| Compound | Space group | System | Functional | Remark | Result |
|---|---|---|---|---|---|
| 2H-molybdenum disulfide | P6_3/mmc, hexagonal | Cl_S-V_Mo | HSE06 | another spin is within 0.1 eV | net spin moment at charge -1 0 Bohr magnetons |
| diamond-cubic germanium | Fd-3m, cubic | P_Ge-Sn_Ge | r2SCAN | - | binding energy E_b (energy cost of separating the pair) for P_Ge (q = +1) + Sn_Ge (q = 0) → (P_Ge-Sn_Ge) (q = +1) 0.16 eV |